monoclinic HfO2 (P21/c), Mn on Hf's site, charge +1, spin 2, about C1 symmetry, nucleus: O with 1 Mn at 2.07 Å and 3 Hf at 2.20 to 2.54 Å, 2.07 Å from the atom with the most spin
functional: PBEsol on HSE06 geometries
remark: the ground state is unsure
a<sub>iso</sub>(¹⁷O): -2.28 MHz
A<sub>dip</sub>(¹⁷O) (A∥ = A<sub>iso</sub> + 2A_dip): -4.22 MHz
¹⁷O quadrupole coupling constant: -2.45 MHz
spin-up minus spin-down electron count in the atom's Voronoi cell: 0.114 electrons

α-quartz SiO<sub>2</sub> (No. 154), substitutional gallium impurity at the silicon site neighboring a substitutional phosphorus impurity at the silicon site, charge -1, spin 1/2, about C1 symmetry, nucleus: O with 2 Si at 1.62 Å, 4.13 Å from the atom with the most spin
functional: hybrid DFT (HSE06)
remark: this charge is never the stable one
a<sub>iso</sub>(¹⁷O): -5.58 MHz
A<sub>dip</sub>(¹⁷O) (A∥ = A<sub>iso</sub> + 2A_dip): -1.76 MHz
¹⁷O quadrupole coupling constant: -4.95 MHz
nuclear quadrupole coupling asymmetry η: 0.30
spin-up minus spin-down electron count in the atom's Voronoi cell: 0.010 electrons
net s-electron spin within the atom's projector augmented-wave sphere: 0.001 electrons